First-principles data

Q: What does r2SCAN give for tetragonal Cu2CdSiSe4(103) [I-42m, tetragonal] (terminated by Cu over Se, from the bulk band edges)?
A: The ionization potential is 5.07 eV.

Q: What does r²SCAN+rVV10 give for monoclinic C16H10AgClN2O4(10-2) [Pc, monoclinic] (terminated by 2 O over AgHCl, from the bulk band edges)?
A: The ionization potential is 7.04 eV.

Q: What does HSE06 give for monoclinic CuNiCr2O8(110) [C2/m, monoclinic] (terminated by O over Cr and 3 O, from the bulk band edges)?
A: The ionization potential is 9.51 eV.

Task: estimate the r2SCAN result for trigonal AgAsSeO6(0001) [P312, trigonal] (terminated by a half layer of Ag over 3 O, from the bulk band edges).
Answer: ionization potential 5.10 eV

Q: What does r2SCAN give for rhombohedral ZnIrF6(01-12) [R-3, rhombohedral] (terminated by F over 2 F, from the bulk band edges)?
A: The ionization potential is 7.67 eV.

Task: estimate the r²SCAN+U result for rhombohedral Co3Sb4O6F6(02-21) [R3, rhombohedral] (terminated by a half layer of O2F2 over 2 Sb, from the bulk band edges).
Answer: ionization potential 6.32 eV

Task: estimate the r²SCAN+rVV10 result for the (111) surface of Y2MnSe4 [Fd-3m] (ending in half a plane of Y over Mn, from the bulk band edges).
Answer: ionization potential 5.02 eV

Task: estimate the HSE06 result for orthorhombic BaPbSi2O6(110) [Cmcm, orthorhombic] (terminated by Pb over 2 O, from the bulk band edges).
Answer: ionization potential 6.48 eV